First-principles data

YTaO4 [P-4m2]; PBE; directional harmonic mean hole mass ⟨1/m_h*⟩⁻¹ 1.349 m_e
Ca₂NiO₆W [I4/m, tetragonal]; mBJ (remark: doubtful); directional harmonic mean hole mass ⟨1/m_h*⟩⁻¹ 0.796 m_e
8H-CSi [P6₃mc, hexagonal], -0.75% [112̄0] uniaxial strain; r²SCAN; directional harmonic mean hole mass ⟨1/m_h*⟩⁻¹ 0.653 m_e; vs measured: unstrained CSi (alpha, wurtzite, P63mc): hole mass 1 m_e (300 K)
AlGa₃O₆ [Cm, monoclinic]; PBE; directional harmonic mean hole mass ⟨1/m_h*⟩⁻¹ 3.443 m_e
O₆SnSr₂Ti [Pmm2, orthorhombic], pressure: 5 GPa; LDA (remark: doubtful); directional harmonic mean hole mass ⟨1/m_h*⟩⁻¹ 1.062 m_e
cubic Y2O3 [Ia-3], -3% biaxial strain in the (001) plane, other dimensions held; PBEsol (remark: doubtful); directional harmonic mean hole mass ⟨1/m_h*⟩⁻¹ 3.888 m_e
As₂MgO₈Si [Amm2, orthorhombic], +2% [010] uniaxial strain; mBJ (remark: doubtful); directional harmonic mean hole mass ⟨1/m_h*⟩⁻¹ 3.528 m_e
AgHgPS₃ [Cc, monoclinic]; LDA (remark: doubtful); directional harmonic mean hole mass ⟨1/m_h*⟩⁻¹ 1.048 m_e
PSi, 2D slab, biaxial strain ε_∥ = +1%; r²SCAN; directional harmonic mean hole mass ⟨1/m_h*⟩⁻¹ 1.459 m_e
Al₂MgS₂Se₂ [R3̄m, rhombohedral], -1.6% (0001) biaxial strain; LDA; directional harmonic mean hole mass ⟨1/m_h*⟩⁻¹ 0.854 m_e; strain energy per atom 4.659 meV per atom; direction-averaged in-plane stress σ_ip (positive for tension) -2.189 GPa
ScCuTe2 [P3m1]; PBE (remark: doubtful: the gap is so narrow that the bands may be inverted); directional harmonic mean hole mass ⟨1/m_h*⟩⁻¹ 0.210 m_e
Cd₄S₂SeTe [Cm, monoclinic]; MS2; directional harmonic mean hole mass ⟨1/m_h*⟩⁻¹ 0.312 m_e